Relaxed structures from a DFT study of the aqueous cleavage of the Hf-N bond of HfF3-NHHf(OH)3 (a cluster model of the oxidised surface of a nitride of Hf) by HF2⁻; 3 further explicit waters

They can include metastable forms and fragments. Learned potentials proposed many of the starting structures.

The reactants' complex (5 F, 11 H, 2 Hf, 1 N and 6 O atoms, charge -1, singlet), relaxed in B3LYP-D4 in a continuum of water:
25
pbc="F F F"
O -0.991 -1.27 -0.028
Hf -1.01 0.862 0.82
O -1.448 0.001 2.591
O 1.135 0.328 1.375
N 0.229 1.592 -1.016
Hf 1.148 0.247 -2.482
F -0.03 1.102 -3.85
F 2.746 0.542 -3.611
F 2.395 -0.183 -0.929
F 0.032 -3.07 1.631
F 0.966 -1.608 3.121
O -0.987 2.75 1.526
O -2.773 1.014 -0.143
O 0.184 -1.506 -2.457
H -0.626 -1.449 -0.933
H -0.824 -0.566 3.072
H 1.72 0.071 0.625
H -0.396 2.25 -1.494
H -0.616 -1.967 0.567
H -0.944 3.549 0.983
H 0.494 -2.395 2.373
H -3.177 0.285 -0.634
H 1.192 -0.392 2.059
H 0.619 -2.365 -2.562
H 0.964 2.177 -0.601

The products' complex (5 F, 11 H, 2 Hf, 1 N and 6 O atoms, charge -1, singlet), relaxed in B3LYP-D4 in a continuum of water:
25
pbc="F F F"
O -0.596 -0.678 -1.194
Hf -1.601 -0.134 0.57
O -3.437 0.029 -0.264
O -2.183 -0.198 2.516
N -1.847 -2.528 0.709
Hf 2.903 1.575 -1.059
F 4.11 0.526 -2.276
F 2.893 3.126 -2.326
F 2.574 -0.117 0.038
F 4.448 2.19 0.038
F 1.632 2.558 0.192
O 1.134 0.851 -2.177
O 0.463 -0.693 1.488
O -1.015 1.789 0.44
H -0.38 -1.585 -1.448
H -4.257 0.067 0.247
H -2.102 -0.894 3.18
H -2.661 -2.789 1.271
H 0.405 0.211 -1.774
H -1.966 -2.982 -0.201
H -0.091 2.099 0.375
H 1.274 -0.479 0.959
H 0.628 -0.38 2.391
H 0.706 1.407 -2.845
H -1.037 -2.972 1.15

An intermediate (5 F, 11 H, 2 Hf, 1 N and 6 O atoms, charge -1, singlet), relaxed in B3LYP-D4 in a continuum of water:
25
pbc="F F F"
O 1.504 0.981 -0.454
Hf -0.751 1.133 -0.37
O -2.709 0.815 -0.3
O -0.37 1.803 -2.474
N -0.32 0.178 1.587
Hf 0.534 -1.951 1.966
F 1.452 -3.7 2.356
F 2.09 -1.276 0.816
F -1.134 -2.389 2.996
F 1.983 1.368 -2.901
F 1.376 -1.157 3.629
O -0.581 -0.815 -1.487
O -0.779 3.03 0.219
O -0.349 -2.676 0.212
H 1.864 0.148 -0.066
H -3.235 0.027 -0.492
H -0.588 2.731 -2.648
H -1.182 0.24 2.14
H 1.856 1.079 -1.398
H 0.136 -0.889 -2.137
H -0.496 -1.628 -0.852
H -0.153 3.76 0.127
H 0.628 1.655 -2.77
H -1.118 -3.263 0.228
H 0.341 0.795 2.074

An intermediate (5 F, 11 H, 2 Hf, 1 N and 6 O atoms, charge -1, singlet), relaxed in B3LYP-D4 in a continuum of water:
25
pbc="F F F"
O 2.547 -1.207 -0.449
Hf 0.867 -0.895 0.724
O 0.257 -2.762 1.109
O 1.784 -0.605 2.472
N -1.085 0.106 1.391
Hf -2.619 1.487 0.389
F -4.046 0.144 0.807
F -2.273 0.517 -1.387
F -2.893 2.428 2.14
F -0.981 2.663 -0.008
F -3.845 2.77 -0.566
O 1.93 -0.598 -2.964
O -0.159 -0.994 -1.301
O 1.244 1.305 0.142
H 3.423 -0.995 -0.095
H -0.196 -3.371 0.511
H 2.241 0.159 2.846
H -1.623 -0.676 1.785
H 1.798 1.436 -0.643
H 2.348 -0.848 -2.093
H 2.132 -1.326 -3.569
H -0.969 -0.437 -1.429
H 0.446 -0.83 -2.07
H 0.455 1.898 0.04
H -0.783 0.633 2.22

The reactants' complex (5 F, 11 H, 2 Hf, 1 N and 6 O atoms, charge -1, singlet), relaxed in B3LYP-D4 in a continuum of water:
25
pbc="F F F"
O -0.142 -2.257 -1.43
Hf -1.405 -0.482 -0.934
O -1.856 -1.361 0.772
O -0.303 1.726 1.557
N 0.533 0.588 -1.231
Hf 1.673 1.465 0.557
F 3.384 0.971 -0.304
F 2.513 2.188 2.218
F 1.393 3.245 -0.273
F -0.567 -0.412 2.889
F 1.705 -2.587 0.13
O -2.563 -0.815 -2.518
O -2.12 1.355 -0.34
O 1.524 -0.512 1.453
H 0.189 -2.345 -2.337
H -1.435 -1.07 1.622
H -0.504 0.952 2.18
H 1.181 -0.025 -1.737
H 0.663 -2.437 -0.786
H -3.328 -1.407 -2.563
H 0.742 -0.615 2.081
H -2.195 2.099 -0.956
H -1.067 1.741 0.904
H 1.62 -1.383 0.909
H 0.363 1.38 -1.862
